First-principles data

DFT (PBEsol) run on cobalt (Co) (#194), (10-10) equi-biaxial tensile straining with free Poisson relaxation perpendicular to the plane (remark: past the first instability in PBEsol) finished: Co–Co bond length (most elongated bond, biaxial strain ε = 8%) = 2.654 Å, Co–Co bond length (most elongated bond, biaxial strain ε = 10%) = 2.703 Å, Co–Co bond length (most elongated bond, biaxial strain ε = 11.4%) = 2.738 Å, Co–Co bond length (most elongated bond, biaxial strain ε = 12%) = 2.752 Å, Co–Co bond length (most elongated bond, biaxial strain ε = 13%) = 2.777 Å, Co–Co bond length (most elongated bond, biaxial strain ε = 14%) = 2.801 Å